Computed values

Crystal & Symmetry & Case & Method & Remark & Defect–dislocation interaction energy at EF = Eg/2 above the VBM, attraction counted as positive, charge 0 at the core and +2 in bulk [eV] & Defect–dislocation interaction energy at defect charge q = +1, with attraction counted as positive [eV] & Defect–dislocation interaction energy at defect charge q = 0, with attraction counted as positive [eV] \\
\hline
hexagonal CSi & P6_3mc & C vacancy in the core of the C-core 30° partial of Shockley type on the basal plane, 4H polytype, Burgers vector 1/3⟨1-100⟩, line along ⟨11-20⟩, glide plane (0001), core structure: glide set, with its core atoms paired along the line, one defect per 12.3 Å of line & HSE06 on r²SCAN geometries & the same calculation in r2SCAN missed its lab check in Si & 3.29 & 3.08 & 3.55 \\